Simulation summary

crystal	symmetry	theory	result
RuFePr2Si2	P-4m2, No. 115	r²SCAN	crystal density 6.73 g/cm^3; energy relative to competing phases 66 meV atom⁻¹; D(E_F) 0.47 per eV per atom
RhNi2	Immm, No. 71	r²SCAN	crystal density 10.31 g/cm^3; energy relative to competing phases 6 meV atom⁻¹; energy of cohesion 4.89 eV/atom; D(E_F) 0.74 per eV per atom
Au2Th	P6/mmm, No. 191	r2SCAN+rVV10	crystal density 15.50 g/cm^3; energy relative to competing phases -66 meV atom⁻¹; energy of cohesion 5.42 eV/atom; D(E_F) 0.51 per eV per atom
Ni3Ge4	C2/m, No. 12	r²SCAN	crystal density 7.88 g/cm^3; energy relative to competing phases 35 meV atom⁻¹; energy of cohesion 4.39 eV/atom; D(E_F) 0.41 per eV per atom